MS0 predicts that Sc<sub>3</sub>As<sub>2</sub>S [P-3m1, no. 164] has an average DOS within approximately ±0.2 eV of the Fermi level of 0.287 states/eV per atom.

TPSS gives TiPt<sub>2</sub>Se<sub>5</sub>Te [Cm, no. 8] (P = 1.5 GPa) an average DOS within approximately ±0.2 eV of the Fermi level of 0.173 states/eV per atom.

PBEsol predicts that CaLaCu<sub>4</sub> [Imm2, no. 44] has an average DOS within approximately ±0.2 eV of the Fermi level of 0.563 states/eV per atom, a Hill-averaged shear modulus G<sub>H</sub> of 24.33 GPa, a Hill Young's modulus E<sub>H</sub> of 65.43 GPa, a Poisson's ratio (Voigt–Reuss–Hill average) of 0.345, a speed of sound (longitudinal, polycrystalline) of 3.974 km s⁻¹ and a transverse elastic wave velocity in the polycrystal of 1.934 km s⁻¹.

PBEsol gives Na<sub>2</sub>CdSbH [P4/mmm, no. 123] an average DOS within approximately ±0.2 eV of the Fermi level of 0.169 states/eV per atom.

HSE06 predicts that FePtNi [I4mm, no. 107] (remark: doubtful: it relaxed to a cell whose proportions differ from the given one's by over 8%) has an average DOS within approximately ±0.2 eV of the Fermi level of 0.268 states/eV per atom, a DOS spin polarization near E<sub>F</sub> of -30.26 %, a Hill-averaged shear modulus G<sub>H</sub> of 85.62 GPa, a Hill Young's modulus E<sub>H</sub> of 223.9 GPa, a single-crystal elastic constant C11 of 313.7 GPa and a single-crystal elastic constant C12 of 115.3 GPa.

v2-sregTM predicts that Ca<sub>2</sub>Ag<sub>3</sub>Au [R-3m, no. 166] has an average DOS within approximately ±0.2 eV of the Fermi level of 0.606 states/eV per atom.

r²SCAN predicts that NbPd<sub>2</sub> [I4/mmm, no. 139] has an average DOS within approximately ±0.2 eV of the Fermi level of 0.619 states/eV per atom and a mean Fermi velocity ⟨v<sub>F</sub>⟩ of 3.648 10⁵ m/s.

PBEsol gives ZnCdO2 [P4/mmm] an average DOS within approximately ±0.2 eV of the Fermi level of 0.121 states/eV per atom.